Formula & Space group & Theory & Remark & Net magnetic moment [μB per atom] \\
\hline
Ga$_3$VO$_6$ & Cm & r2SCAN+U & - & 0.00 \\
TiP$_3$N$_6$ & P2$_1$ & r2SCAN+rVV10 & the magnetic order is undecided & 0.10 \\
Sc$_4$SiS$_3$ & I4/mmm & r2SCAN & - & 0.00 \\
La$_2$Tc$_3$O$_9$ & Pmma & HSE06 & - & 0.00 \\
YW$_4$B & C2/m & r2SCAN & - & 0.00 \\
Zr2Ta2Os3Zn & R-3m & r2SCAN & - & 0.00 \\
YNiSi & P$\bar{6}$m2 & PBEsol & - & 0.00 \\
ZrFeSi & Pnma & r2SCAN & - & 0.67 \\
Ni$_3$O$_4$ & Imma & r2SCAN+U & - & 0.00 \\
Sb$_3$Te$_7$ & I4/mmm & r2SCAN+rVV10 & - & 0.00 \\
Ga$_4$BiAs$_3$ & P$\bar{4}$3m & r2SCAN+rVV10 & - & 0.00 \\
Ag$_2$WO$_4$ & P1 & HSE06 & - & 0.00 \\
Sr$_2$IrO$_5$ & Pnma & r2SCAN & - & 0.00 \\
Sc$_2$GaO$_4$ & Immm & r2SCAN & - & 0.00 \\
Zr$_2$Cr$_3$Si$_5$ & P$\bar{4}$m2 & r2SCAN & - & 0.00 \\
CaMo$_4$Au$_2$ & R3m & r2SCAN & - & 0.00 \\
Zn$_3$Sc$_2$N$_4$ & R$\bar{3}$m & r2SCAN & - & 0.00 \\
PrZn$_3$ & Pnma & r2SCAN & 4f moments left out & 0.00 \\
Hf$_5$Zn$_4$ & I4/mmm & r2SCAN & - & 0.00 \\
NiAl$_3$SiN$_5$ & P4$_2$mc & r2SCAN & - & 0.00 \\
ScFeC2 & P4/nmm & r2SCAN & - & 0.00 \\
Zr$_4$PtB$_6$ & P$\bar{6}$m2 & r2SCAN & - & 0.00 \\
Zr3Mo2Co2Si2 & R-3m & r2SCAN & the magnetic order is undecided & 0.00 \\
BaCo$_2$NbN$_3$ & Cc & r2SCAN & - & 0.00 \\
In2MoO3 & Pm & r2SCAN & the magnetic order is undecided & 0.00 \\
Sn$_2$GeAs$_4$ & Pc & r2SCAN+rVV10 & - & 0.00 \\
In$_4$Si & P$\bar{4}$3m & r2SCAN & - & 0.00 \\
Ti$_2$TcO$_6$ & P2$_1$/c & r2SCAN+U & - & 0.00 \\
Mn$_3$Fe$_9$O$_{16}$ & P2 & r2SCAN+U & - & 0.68 \\
Be9BO9N & Pmm2 & r2SCAN & - & 0.00 \\
EuTa$_2$S$_6$ & P$\bar{3}$1m & r2SCAN & - & 0.78 \\
HgBF$_4$ & R$\bar{3}$m & rev-vdW-DF2 & - & 0.00 \\